wurtzite AlN with B on 4.17% of the cation sites and La on 4.17% of the cation sites, stress-free, one quasi-random Al44B2La2N48 cell | DFT (PBEsol) | static dielectric constant perpendicular to c at fixed strain 9.54 | clamped static relative permittivity along the c axis 11.24
antipolar orthorhombic (Pbca) ZrO2 doped with 3.12 cat.% Ca, charge-compensated by oxygen vacancies on 1.56% of the O sites, clamped to the polar phase's (001) plane at +1% biaxial strain, in its own lowest orientation, one quasi-random Zr31CaO63 cell | r²SCAN+rVV10 (remark: not checked against measurements) | pseudocubic short-axis length 5.006 angstrom | intermediate axis length of the pseudocubic unit cell 5.115 angstrom | longest pseudocubic lattice parameter 5.326 angstrom
amorphous HfO2 with 6.7 OH/nm², reaction C2H5S* → C2H4 + S* + H* at a full inhibitor layer of ethanethiol (bound by EtSH + OH* → C2H5S* + H2O; 3.3 per nm²), 1.19 nm² cell | transition-state theory on optB88-vdW//r²SCAN+rVV10 (remark: r2SCAN+rVV10 missed its lab check on layers' densities and losses; one patch of a glass that a learned potential made; the reference surface relaxed to a lower form; with estimated vibrations) | log10[k₊ (s⁻¹)] for the forward reaction at 250 °C -5.1
Ta at the Σ13 (431)[-111] symmetric tilt grain boundary in bcc Mo, 0.99 solute atoms per nm² | DFT (r2SCAN) (remark: this method missed its lab check) | min. E_seg, E(most stable segregation site) − E(most stable site in bulk Mo) -0.21 eV
Ge(100)-(2×1), with one OH and one H on each dimer, and every OH on the same side of the row, Si atom (in C3H9Si; bonded to 3 C, and to O of the surface) of reacted SiMe3Cl (split into C3H9Si (on O) and Cl (with no bond to the surface)), coverage 0.78 per nm² | PBEsol ΔSCF on r²SCAN+rVV10 geometries (remark: not checked against measurements; other products may be lower) | Si 2p3/2 core-level shift with respect to Si bound to 3 C and Cl in gaseous trimethylchlorosilane -1.10 eV
Ni [Fm-3m], interstitial Cl, ferromagnetic, under 1 bar of Cl2, if no compound forms | RPBE (remark: not checked against measurements) | log10 of the chlorine solubility (atoms per host atom) at 100 °C -68.8 | log10 of the chlorine solubility (atoms per host atom) at 400 °C -40.3 | log10 of the chlorine solubility (atoms per host atom) at 800 °C -27.1
amorphous In-Zn-O with In:Zn = 1:1, In atom (bonded to 6 O at 2.12 to 2.57 Å), defect-free, quenched sample 3 | LAK on r²SCAN geometries (remark: such values missed their lab check, which had only other elements; a learned potential made the glass) | indium-115 quadrupolar coupling C_Q -215 MHz
wurtzite gallium mononitride [P6_3mc, no. 186], pair made of substitutional B on the Ga site and a N self-interstitial, charge 0, spin 1/2, about Cs symmetry, nucleus: N with 1 N at 1.35 Å, 1 B at 1.50 Å and 1 Ga at 2.17 Å, part of the defect and with the most spin | DD-PBE0 on HSE06 geometries | isotropic hyperfine parameter A_iso of ¹⁴N 23.8 MHz | axial part b of the ¹⁴N hyperfine interaction (A∥ = a_iso + 2b) 32.5 MHz | ¹⁴N NQCC -4.45 MHz | spin-up minus spin-down electron count in the atom's Voronoi cell 0.603 electrons